DFT results

the gas-phase electron–AlH3(C2H4) collision process yielding the AlH2(C2H4)⁺ fragment ion, a neutral H atom and 2 free electrons was studied in PBE0-D3(BJ)//ωB97X-D3(BJ) (remark: not checked against measurements), where its thermodynamic energy threshold E_thr at 0 K equals 9.54 eV.